Computed values

crystal  symmetry  system  theory  remark  result
excess Rh atom in non-crystalline In2O3  -  charge +3, mean over cells  r²SCAN  a learned potential made the glass; charge or spin leaves the guest in some cells  Bader charge of Rh (at the start of migration) 1.46 e; net spin moment (at the start of migration) 1 μB; distance from Rh to its nearest atom (at the start of migration) 1.94 Å; strain energy of the glass (at the start of migration) 6.13 eV
NiSi2 (nickel disilicide)  Fm-3m  added Rh atom, having taken the site of one Ni, which it pushed off  r²SCAN  -  Bader charge of Rh -1.51 e; magnetic moment of Rh 0 μB; relaxation volume 11.3 Å³; shortest Rh-Si distance 2.41 Å; shortest Rh-Ni distance 2.77 Å
extra Rh atom in amorphous SiO2 with one OH group per six Si  -  charge 0, mean over cells  r²SCAN  the glass is a bond-switching model  Bader charge of Rh (at the start of migration) 0.70 e; net spin moment (at the start of migration) 1 μB; distance from Rh to its nearest atom (at the start of migration) 1.53 Å; strain energy of the glass (at the start of migration) 5.83 eV
Ni2Al3  P-3m1  vacancy-mediated migration of rhodium, on Ni's site, paired with a vacancy of Ni  r²SCAN  -  Bader charge of Rh (in the lowest state) -3.75 e; magnetic moment of Rh (in the lowest state) 0 μB; relaxation volume (in the lowest state) 3.4 Å³; shortest Rh-Al distance (in the lowest state) 2.44 Å; shortest Rh-Ni distance (in the lowest state) 2.77 Å
excess Rh atom in non-crystalline Ta3N5  -  charge +3, mean over cells' lowest sites  r²SCAN  a learned potential made the glass  Bader charge of Rh 0.96 e; net spin moment 0.0 μB